Simulation summary

TiNbCN in I-4m2 by GGA-PBE (remark: doubtful: it includes the strain energy of another functional's geometry) => energy of mixing from NbTiN2 and NbTiC2 in the P4/mmm structure -33.50 meV/atom